DFT results

Task: estimate the r2SCAN meta-GGA result for ScPtAl₄Ge₂ (space group R-3m, rhombohedral).
Answer: DOS at EF with SOC 0.20 per eV per atom

Q: What does r2SCAN meta-GGA give for ScCuAs2 (space group P4/nmm)?
A: The density of states at the Fermi energy is 0.20 per eV per atom.

Task: estimate the GW (G₀W₀@r²SCAN) result for ordered MgTe₀.₅Se₀.₅ (space group I-42d, tetragonal).
Answer: calculated Eg 4.10 eV

Task: estimate the r2SCAN meta-GGA result for Ca₃Au₃Ga (space group C2/m, monoclinic).
Answer: density of states at the Fermi energy 0.54 per eV per atom

Q: What does r2SCAN meta-GGA give for Ag₂Zn₂Ga (space group P4/mbm, tetragonal)?
A: The ⟨q_Bader⟩(Ag) is -0.30 e, the ⟨q_Bader⟩(Zn) is 0.26 e and the ⟨q_Bader⟩(Ga) is 0.08 e.

Task: estimate the r2SCAN meta-GGA result for Pd4Pt4Te (space group I4/mmm).
Answer: (ρλ)_max (worst transport axis) 11.9 ×10⁻¹⁶ Ω m²

Task: estimate the r²SCAN+rVV10 result for silver zinc iodide (space group Pmn2₁, orthorhombic).
Answer: ⟨q_Bader⟩(Ag) 0.33 e, ⟨q_Bader⟩(Zn) 0.81 e and ⟨q_Bader⟩(I) -0.37 e

Task: estimate the r2SCAN meta-GGA result for Pd5AlTe (space group P4/mmm).
Answer: stiffness matrix element C11 182 GPa, stiffness matrix element C12 106 GPa, stiffness matrix element C13 131 GPa, stiffness matrix element C33 183 GPa, stiffness matrix element C44 65.5 GPa and stiffness matrix element C66 51.1 GPa

Q: What does r²SCAN+rVV10 give for Ba₄Zn₃ (space group I4/mmm, tetragonal)?
A: The real part of the dielectric function at 633 nm is -4.5 and the absorptive part ε2 of the complex permittivity for 633 nm light is 12.

Q: What does r2SCAN meta-GGA give for BaPdZnGa2 (space group I-4m2)?
A: The ΔEf is -0.53 eV per atom.

Q: What does r²SCAN+rVV10 shifted to the HSE06 gap give for C₂₂H₂₃ClN₂O₃ (space group P1, triclinic)?
A: The refractive index n (λ → ∞) is 1.72, the electronic part of the relative permittivity (εel) is 2.95, the real part of the complex refractive index at 589 nm is 1.75, the long-wavelength birefringence is 0.123, the Δn(589 nm) is 0.137 and the constringence is 34.

Q: What does r2SCAN meta-GGA give for BaPd₄Sn₁₂ (space group Im-3, cubic)?
A: The zz component of the Ba electric-field-gradient tensor in its principal axis system is 0.00 ×10²¹ V/m², the zz component of the Pd electric-field-gradient tensor in its principal axis system is 0.62 ×10²¹ V/m², the EFG asymmetry (Pd) is 0.00, the Pd quadrupolar coupling magnitude is 9.95 MHz, the highest ν_NQR(Pd) is 2.99 MHz and the zz component of the Sn electric-field-gradient tensor in its principal axis system is 10.8 ×10²¹ V/m².